Ti₄Ru₃Cu₃ (P2₁/m, monoclinic) was studied in r²SCAN, where its DOS at the Fermi level equals 0.30 per eV per atom.
Within r²SCAN, YCoC (Cmcm, orthorhombic) is found to have a net magnetization of 0.40 μ_B/atom.
Within HSE06, AgAu2AsS4 (I-42m) is found to have a theoretical E_gap of 0.30 eV.
NaNiO₂ (sodium nickel dioxide) (Pna2₁, orthorhombic) was studied in r²SCAN+U, where its maximum altermagnetic spin splitting equals 0.18 eV, its mean altermagnetic spin-splitting energy ⟨ΔE⟩ equals 0.025 eV and its energy of the lowest non-altermagnetic order relative to the lowest altermagnetic order equals 31.2 meV per magnetic atom.
InZrSbO₆ (P1̄, triclinic) was studied in r²SCAN+rVV10, where its volume equals 11.8 Å³ per atom.
Y₂BeSi₂ (Pmm2, orthorhombic) was studied in r²SCAN, where its formation enthalpy equals -0.77 eV per atom.
When SrBr2 (P4/n) is measured, the formation enthalpy is -716 kJ/mol (298 K) and the cohesive energy is 263.6 kcal/mol, or 3.81 eV per atom. fluorite-type strontium dibromide was studied in the RPA on formation and cohesion (on r²SCAN's orbitals), where its random-phase-approximation (RPA) formation energy equals -2.44 eV per atom and its atomisation energy per atom within the random phase approximation (RPA) equals 3.73 eV per atom.
Cs₂K₃Ti₂F₁₃ (Cm, monoclinic) was studied in r²SCAN, where its net magnetization equals 0.00 μ_B/atom.
RbZnAlF₆ (Imma, orthorhombic) was studied in r²SCAN, where its net magnetization equals 0.00 μ_B/atom.
CoSc₂VN₄ (Pmn2₁, orthorhombic) was studied in r²SCAN, where its formation enthalpy equals -1.28 eV per atom.
AgHf₂O₃(BO₃) (Pc, monoclinic) was studied in r²SCAN, where its formation enthalpy equals -2.81 eV per atom.
LiMgH₃ (R3c, rhombohedral) was studied in r²SCAN, where its calculated density equals 1.22 g/cm^3, its energy above the convex hull of competing phases equals 9 meV atom⁻¹ and its cohesive energy equals 2.40 eV per atom.